Calculated properties

formula & symmetry & case & theory & remark & formation energy [eV/atom] \\
\hline
Au2Zn3 & Fdd2 & - & r2SCAN & - & -0.17 \\
Y$_4$Zn$_3$Sn & R$\bar{3}$m & - & WC & doubtful: it includes the strain energy of another functional's geometry & -0.45 \\
IrRhIn$_2$ & Fm$\bar{3}$m & - & HSE06 & doubtful: it includes the strain energy of another functional's geometry & -0.43 \\
BaAs$_2$P & C2/m & - & r2SCAN & - & -0.79 \\
ordered In$_{0.8}$Ga$_{0.2}$Te & Immm & - & HSE06 & doubtful: it includes the strain energy of another functional's geometry & -0.32 \\
VRhSb & F$\bar{4}$3m & - & PBEsol & - & -0.29 \\
TiRuCoAl & F-43m & - & LDA & doubtful: it includes the strain energy of another functional's geometry & -0.75 \\
Hg$_3$Zn$_3$S$_4$Te$_2$ & Cm & - & PBEsol & - & -0.35 \\
Hf$_5$CN$_4$ & C2/m & - & HSE06 & doubtful: it includes the strain energy of another functional's geometry & -1.67 \\
MgLaGa$_2$Al & I$\bar{4}$m2 & - & PBEsol & - & -0.50 \\
Ag$_4$ZnCdGe$_2$Se$_6$Te$_2$ & Pm & - & LDA & doubtful: it includes the strain energy of another functional's geometry & -0.08 \\
Sb$_2$AsTeSe & C2/m & - & r2SCAN+D3(BJ) & - & -0.11 \\
Y$_6$P$_2$As$_3$Sb & C2/m & - & r2SCAN & - & -1.76 \\
Lu$_3$Sb$_3$TeO$_{12}$ & P1 & - & r2SCAN+D3(BJ) & - & -2.39 \\
Mg$_3$RhAg$_2$ & P$\bar{3}$m1 & - & PBEsol & - & -0.31 \\
In$_4$AlP$_2$Sb$_3$ & Imm2 & - & PBEsol & - & -0.11 \\
In$_3$GaAlAsSb$_4$ & Pm & - & PET-OMat-S+D3(BJ) (machine-learned potential) & - & -0.06 \\
Pb4Sn4Se2TeS5 & Pm & - & vdW-DF3-opt2 & doubtful: it includes the strain energy of another functional's geometry & -0.53 \\
MgPbBr$_4$ & P2/m & ultrathin sheet, 1-layer slab & LDA & doubtful: it includes the strain energy of another functional's geometry & -1.42 \\
Ba$_2$SrIn$_2$AsP$_3$ & Cm & - & PBEsol & - & -0.82 \\
Sc$_2$Zr$_6$SO & Fm$\bar{3}$m & - & MACE-MPA-0 (machine-learned potential) & - & -0.82 \\
Ga$_2$B$_5$N$_6$P & R3m & - & r2SCAN & - & -0.53 \\
CuBSe2 & Pna21 & - & PBEsol & - & -0.13 \\
Sr$_3$AsBi & Pmmn & - & PET-MAD-S 1.6 (machine-learned potential) & - & -1.24 \\